## gaseous P(NH2)(OtBu)2⁻, doublet, in loosely held pieces, anion of: aminobis(tert-butoxy)phosphine
ωB97X-D3(BJ) results
remark: the ion is at best metastable
net Hirshfeld charge on the P atom: 0.12 e
Hirshfeld spin population on the P atom: 0.00